First-principles data

At the DFT-r2SCAN level, the 193Ir Mössbauer spectrum of Co3Ir2Pt2 (space group C2/m) shows a ΔEQ(Ir) of 0.50 mm/s, a zz component of the Ir electric-field-gradient tensor in its principal axis system of 2.85 ×10²¹ V/m² and an asymmetry parameter of the electric field gradient at Ir of 0.91.

According to r²SCAN+rVV10, 193Ir Mössbauer spectroscopy of Ag3IrBr8 (space group R-3m) has a ΔEQ(Ir) of 0.33 mm/s, a zz component of the Ir electric-field-gradient tensor in its principal axis system of 2.14 ×10²¹ V/m² and an asymmetry parameter of the electric field gradient at Ir of 0.00.

According to DFT-r2SCAN, 193Ir Mössbauer spectroscopy of NiGeIrO6 (space group P-31c) has a ΔEQ(Ir) of 1.23 mm/s, a zz component of the Ir electric-field-gradient tensor in its principal axis system of 7.98 ×10²¹ V/m² and an asymmetry parameter of the electric field gradient at Ir of 0.02.

At the DFT-r2SCAN level, 197Au Mössbauer spectroscopy of Sc2MgAu2 (space group P4/mbm) shows a ΔEQ(Au) of 2.51 mm/s, a zz component of the Au electric-field-gradient tensor in its principal axis system of 22.4 ×10²¹ V/m² and an asymmetry parameter of the electric field gradient at Au of 0.58.

According to r²SCAN+rVV10, 197Au Mössbauer spectroscopy of Na2AuInI6 (space group R3) has a ΔEQ(Au) of 4.10 mm/s, a zz component of the Au electric-field-gradient tensor in its principal axis system of 38.7 ×10²¹ V/m² and an asymmetry parameter of the electric field gradient at Au of 0.00.

At the DFT-r2SCAN level, the 193Ir Mössbauer spectrum of YIrAl4 (space group Cmcm) shows a ΔEQ(Ir) of 1.88 mm/s, a zz component of the Ir electric-field-gradient tensor in its principal axis system of 11.8 ×10²¹ V/m² and an asymmetry parameter of the electric field gradient at Ir of 0.45.

According to DFT-r2SCAN, the 197Au Mössbauer spectrum of Ba8PtAgAu2 (space group P2/m) has a ΔEQ(Au) of 0.58 mm/s, a zz component of the Au electric-field-gradient tensor in its principal axis system of 4.86 ×10²¹ V/m² and an asymmetry parameter of the electric field gradient at Au of 0.89.

At the DFT-r2SCAN level, 193Ir Mössbauer spectroscopy of CeIrGeH (space group P-6m2) shows a ΔEQ(Ir) of 4.30 mm/s, a zz component of the Ir electric-field-gradient tensor in its principal axis system of 27.9 ×10²¹ V/m² and an asymmetry parameter of the electric field gradient at Ir of 0.00.

At the DFT-r2SCAN level, 197Au Mössbauer spectroscopy of LaAuAsF (space group P4/nmm) shows a ΔEQ(Au) of -0.02 mm/s, a zz component of the Au electric-field-gradient tensor in its principal axis system of -0.23 ×10²¹ V/m² and an asymmetry parameter of the electric field gradient at Au of 0.00.

At the DFT-r2SCAN level, 197Au Mössbauer spectroscopy of Mg4Ag3Au2 (space group C2/m) shows a ΔEQ(Au) of -0.33 mm/s, a zz component of the Au electric-field-gradient tensor in its principal axis system of -3.08 ×10²¹ V/m² and an asymmetry parameter of the electric field gradient at Au of 0.32.

At the DFT-r2SCAN level, the 197Au Mössbauer spectrum of Y3Au2In4 (space group C2/m) shows a ΔEQ(Au) of 3.20 mm/s, a zz component of the Au electric-field-gradient tensor in its principal axis system of 29.8 ×10²¹ V/m² and an asymmetry parameter of the electric field gradient at Au of 0.29.

At the DFT-r2SCAN level, 197Au Mössbauer spectroscopy of Zr5Fe4Au (space group P4/mmm) shows a ΔEQ(Au) of -1.84 mm/s, a zz component of the Au electric-field-gradient tensor in its principal axis system of -17.4 ×10²¹ V/m² and an asymmetry parameter of the electric field gradient at Au of 0.00.

According to DFT-r2SCAN, 197Au Mössbauer spectroscopy of Pd3Au2In3 (space group P6_3/mcm) has a ΔEQ(Au) of -1.52 mm/s, a zz component of the Au electric-field-gradient tensor in its principal axis system of -14.4 ×10²¹ V/m² and an asymmetry parameter of the electric field gradient at Au of 0.00.

According to DFT-r2SCAN, 197Au Mössbauer spectroscopy of Pd6Cu2Au (space group Fmmm) has a ΔEQ(Au) of 0.53 mm/s, a zz component of the Au electric-field-gradient tensor in its principal axis system of 4.58 ×10²¹ V/m² and an asymmetry parameter of the electric field gradient at Au of 0.78.

At the DFT-r2SCAN level, 193Ir Mössbauer spectroscopy of Y2MgIr (space group P4/mmm) shows a ΔEQ(Ir) of -0.68 mm/s, a zz component of the Ir electric-field-gradient tensor in its principal axis system of -4.40 ×10²¹ V/m² and an asymmetry parameter of the electric field gradient at Ir of 0.00.

At the DFT-r2SCAN level, the 193Ir Mössbauer spectrum of La3Ir2Cu3 (space group Cmcm) shows a ΔEQ(Ir) of 4.27 mm/s, a zz component of the Ir electric-field-gradient tensor in its principal axis system of 25.1 ×10²¹ V/m² and an asymmetry parameter of the electric field gradient at Ir of 0.82.